First-principles data

When Cl_i in a-HfO₂/a-SiO₂ between (001)-oriented TiN electrodes with an O excess of 1.7 nm⁻² (2.3 Å from the electrode's outer plane at interface 1 (with the amorphous HfO2), 8.6×10¹³ per cm²) is calculated with HSE06 (remark: one site in one model; the defect moves or rebonds away from this site; includes a wider rearrangement of the stack; not checked against measurements), the formation energy with the electron reservoir at the electrode Fermi level and Cl₂ molecules as the atomic reservoir is -2.13 eV. We ran LAK on TiN(001)/m-HfO₂(010)/TiN(001) stack with 3.7 excess O nm⁻² and an interstitial H (inside the monoclinic HfO₂ film, 4.5 Å off the outer plane of electrode atoms at interface no. 1, 9.4×10¹³ defects per square centimeter) (remark: one site in one model; only one void was searched; not checked against measurements) and found that its formation energy with the electron reservoir at the electrode Fermi level and H₂ molecules as the atomic reservoir is 0.76 eV.